DFT results

initially bare Al(111), after adsorbing 10.9 O per nm², 0.83 nm² cell by r2SCAN+rVV10 (remark: from a provisional projection) -> average ICOHP(O–Al) (added O at fcc site, bound to 3 Al) -5.41 eV, mean oxygen–aluminum bond order from ICOBI for added oxygen bound to 3 aluminum atoms in a face-centered cubic hollow site 0.50
initially bare NiAl(110), after adsorbing 26.0 O per nm², 0.92 nm² cell by r2SCAN+rVV10 (remark: a rebuilt layer, which a real surface needn't reach; from a provisional projection) -> average O-Al ICOHP for added O bonded to 3 Al (at least one of them more than 0.6 Å above the O) -5.64 eV, average order of the O–Al bonds as given by ICOBI for introduced oxygen (coordinated by 3 Al, at least one exceeding its height by more than 0.6 Å) 0.52